Simulation summary

MACE-MPA-0 (machine-learned potential) predicts that Pt5Al6 intermetallic (space group Immm) (remark: without LO-TO splitting) has a highest Γ-point phonon frequency of 318 cm⁻¹. GGA-PBEsol predicts that TiCoAl2 intermetallic (space group P4/mmm) (remark: without LO-TO splitting) has a highest Γ-point phonon frequency of 362 cm⁻¹. MACE-MPA-0 (machine-learned potential) gives Fe4Ti3Si (space group Im-3m) (remark: without LO-TO splitting) a highest Γ-point phonon frequency of 332 cm⁻¹. MACE-MPA-0 (machine-learned potential) predicts that Ti4Co intermetallic (space group Ibam) (remark: without LO-TO splitting) has a highest Γ-point phonon frequency of 275 cm⁻¹. GGA-PBEsol predicts that AgInSn intermetallic (space group F-43m) (remark: without LO-TO splitting) has a highest Γ-point phonon frequency of 129 cm⁻¹. MACE-MPA-0 (machine-learned potential) predicts that Co3Cu2 (space group R-3m) (remark: without LO-TO splitting) has a highest Γ-point phonon frequency of 224 cm⁻¹. PET-OMat-S (machine-learned potential) gives Zr2NbFe2 intermetallic (space group Immm) (remark: without LO-TO splitting) a highest Γ-point phonon frequency of 218 cm⁻¹. GGA-PBEsol gives Cs2TeO2F4 (space group I4/mmm) (remark: without LO-TO splitting) a highest Γ-point phonon frequency of 822 cm⁻¹. DFT-LDA predicts that HfTa2Fe3 (space group P4/mmm) (remark: without LO-TO splitting) has a highest Γ-point phonon frequency of 211 cm⁻¹. HSE gives LaIr2In2 intermetallic (space group I4/mmm) (remark: without LO-TO splitting) a highest Γ-point phonon frequency of 215 cm⁻¹. SevenNet-0 (machine-learned potential) gives Li2YScTe4 (space group P2/m) (remark: without LO-TO splitting) a highest Γ-point phonon frequency of 228 cm⁻¹. EAM (force field) predicts that TiCu3Al2 intermetallic (space group P63/mmc) (remark: doubtful: it relaxed to a cell whose proportions differ from the given one's by over 8%; without LO-TO splitting) has a highest Γ-point phonon frequency of 276 cm⁻¹. MACE-MPA-0 (machine-learned potential) predicts that VFeCoGe (space group P4mm) (remark: without LO-TO splitting) has a highest Γ-point phonon frequency of 246 cm⁻¹. SevenNet-l3i5 (machine-learned potential) predicts that Au3AgIn4 intermetallic (space group R3) (remark: without LO-TO splitting) has a highest Γ-point phonon frequency of 128 cm⁻¹. MACE-MPA-0 (machine-learned potential) gives Ti5Ru4Al intermetallic (space group P4/mmm) (remark: without LO-TO splitting) a highest Γ-point phonon frequency of 334 cm⁻¹. r2SCAN+D3(BJ) gives C10H24Cu2N4O8 (space group P-1) (at p = 0.5 GPa) (remark: not the ground state; without LO-TO splitting) a highest Γ-point phonon frequency of 3180 cm⁻¹. GGA-PBEsol predicts that AgIrPt4Al8 intermetallic (space group P2/m) (remark: without LO-TO splitting) has a highest Γ-point phonon frequency of 395 cm⁻¹. PET-OMAD-S (machine-learned potential) gives Ba2CaAs2 (space group Ibam) (remark: without LO-TO splitting) a highest Γ-point phonon frequency of 259 cm⁻¹. r²SCAN predicts that Hf3C2N (space group P-3m1) (remark: without LO-TO splitting) has a highest Γ-point phonon frequency of 660 cm⁻¹. GGA-PBEsol predicts that tantalum nickel boride (TaNi2B4) (space group Immm) (remark: without LO-TO splitting) has a highest Γ-point phonon frequency of 844 cm⁻¹. r2SCAN+D3(BJ) predicts that C12H4I4O2S4 (space group P-1) (remark: without LO-TO splitting) has a highest Γ-point phonon frequency of 3225 cm⁻¹. MACE-MPA-0 (machine-learned potential) gives Ni6ZnGe (space group P-6m2) (remark: without LO-TO splitting) a highest Γ-point phonon frequency of 269 cm⁻¹. r²SCAN predicts that α-niobium dioxide (space group I41/a) ((001) in-plane biaxial strain of -1%) (remark: without LO-TO splitting) has a highest Γ-point phonon frequency of 786 cm⁻¹. MACE-MPA-0 (machine-learned potential) predicts that Ba3HfSnO7 (space group I4mm) (remark: without LO-TO splitting) has a highest Γ-point phonon frequency of 625 cm⁻¹. PET-OMAD-S (machine-learned potential) predicts that Cu2SnSiP4 (space group I-4) (remark: without LO-TO splitting) has a highest Γ-point phonon frequency of 450 cm⁻¹. MACE-MPA-0 (machine-learned potential) gives Mn4GaC2As (space group P-6m2) (remark: without LO-TO splitting) a highest Γ-point phonon frequency of 444 cm⁻¹. rVV10 gives C6H4BCl3N2Se (space group C2/m) (at 6 GPa) (remark: without LO-TO splitting) a highest Γ-point phonon frequency of 3218 cm⁻¹. DFT-LDA gives Au2Pb intermetallic (space group Fd-3m) ((001) biaxial strain, ε_∥ = -1.5%, ε_⊥ = 0) (remark: without LO-TO splitting) a highest Γ-point phonon frequency of 231 cm⁻¹. GGA-PBEsol gives Pd2AlPb3 intermetallic (space group Fmm2) (remark: without LO-TO splitting) a highest Γ-point phonon frequency of 180 cm⁻¹. GGA-PBEsol predicts that Ag2Si3 (space group P63/mmc) (remark: without LO-TO splitting) has a highest Γ-point phonon frequency of 432 cm⁻¹. GGA-PBEsol gives lutetium nickel copper oxide (LuNi4Cu3O12) (space group Im-3) (remark: without LO-TO splitting) a highest Γ-point phonon frequency of 641 cm⁻¹. PET-OMat-S+D3(BJ) (machine-learned potential) predicts that lithium palladium bromide (Li2PdBr6) (space group R-3) (remark: without LO-TO splitting) has a highest Γ-point phonon frequency of 281 cm⁻¹.